When Ni6Pd2Sn3Sb in Pmm2 (ε_[001] = -0.5%, uniaxial) is calculated with SevenNet-l3i5 (machine-learned potential), the E(ε) − E(0) is 0.146 meV atom⁻¹ and the applied uniaxial stress (σ > 0 for tension) is -0.567 GPa. We ran r2SCAN meta-GGA on Nb2Co4Al3 in P-3m1 (remark: doubtful) and found that its orbital magnetic moment of the most magnetic element is 0.043 μB. We ran r2SCAN meta-GGA on CoTi2Te4 in C2/m and found that its V/N is 22.4 Å³/atom. When Ca4RhGa3 in Pmm2 is calculated with AM05 (remark: doubtful: it includes the strain energy of another functional's geometry), the ΔEf is -0.47 eV/atom. When Sn3Ge5Se8 in P1 is calculated with r2SCAN meta-GGA, the directional harmonic mean hole mass ⟨1/mh*⟩⁻¹ is 0.399 m_e. We ran DFT (PBEsol) on Cu3NbTe4 in I-42m and found that its elastic modulus C44 is 7.91 GPa, its Poisson's ratio from the Hill-averaged bulk and shear moduli is 0.432, its isotropic aggregate VP is 3.401 km/s, its shear sound speed (polycrystalline) is 1.180 km/s and its θD^el is 134.4 K. When GaSc2N3 in Cmcm (Cmcm ordering, 22% unlike pairs) is calculated with HSE06 hybrid DFT, the calculated Eg is 1.97 eV. When Mn8Te3Se5 in Cm is calculated with HSE06 hybrid DFT (remark: not the ground state), the near-Fermi-level density of states (DOS, window half-width ≈ 0.4 eV) is 0.245 states/eV per atom, the spin polarisation in the vicinity of the Fermi level is 36.31 % and the largest atomic spin magnetic moment is 4.384 μB.